triclinic NaSO₄ (P1̄, no. 2), (001) surface plane, 17.3-Å-thick slab by DFT-r2SCAN -> ionization potential (IP) 7.67 eV
MgI2 (R-3m), sheet, 3 layers by MS1 -> ionization potential (IP) 6.66 eV
orthorhombic germanium disulfide (Fdd2, no. 43), (010) surface plane, 15.0-Å-thick slab by vdW-DF3-opt2 -> ionization potential (IP) 6.37 eV
orthorhombic ordered Cd₀.₂Zn₀.₈S₀.₄Se₀.₆ (Imm2, no. 44), (100) surface plane, 7.9-Å-thick slab by DFT-r2SCAN -> ionization potential (IP) 6.05 eV
ZrRhAs (F-43m), (110) surface, 10.7 Å film by WC -> ionization potential (IP) 3.73 eV
monoclinic yttrium lutetium scandium oxide (Y₂LuScO₆) (P2₁/c, no. 14), (010) surface plane, 10.9-Å-thick slab by DFT-PBEsol -> ionization potential (IP) 5.47 eV
BaAg2SiSe2Te2 (Fmm2), (110) surface, 10.9 Å film by rMS-RPBEl -> ionization potential (IP) 4.91 eV
monoclinic TeAsI (P2₁/m, no. 11), 2D slab, 2 layers thick by PBEsol+D3(BJ) -> ionization potential (IP) 5.44 eV
Tl2ReBr6 (C2/m), sheet, 2 layers by vdW-DF2 (remark: not the ground state) -> ionization potential (IP) 5.88 eV
monoclinic Ge₃Se₄ (C2/m, no. 12), (010) surface plane, 5.6-Å-thick slab by PBEsol+D3(BJ) -> ionization potential (IP) 4.60 eV
CaZn2Bi2 (P-3m1), (10-11) surface, 10.4 Å film by vdW-DF3-opt2 -> ionization potential (IP) 4.11 eV
trigonal In₂GeSTe₂ (P3m1, no. 156), (112̄0) surface plane, 4.1-Å-thick slab by DFT-r2SCAN -> ionization potential (IP) 5.26 eV
trigonal ordered Ga₀.₅Al₀.₅P₀.₅As₀.₅ (P3m1, no. 156), (112̄0) surface plane, 7.8-Å-thick slab by DFT-PBEsol -> ionization potential (IP) 5.50 eV
calcium manganese chloride (CaMnCl₆), neutral V_Cl center in a sheet, periodic cell with 32 atoms by HISS -> ionization potential (IP) 8.93 eV
rhombohedral sodium hexachloropalladate(IV) (R3̄, no. 148), 2D slab, 2 layers thick by HSE06+D3 -> ionization potential (IP) 8.77 eV
LuSbI6 (C2), sheet, 3 layers by optB88-vdW -> ionization potential (IP) 6.27 eV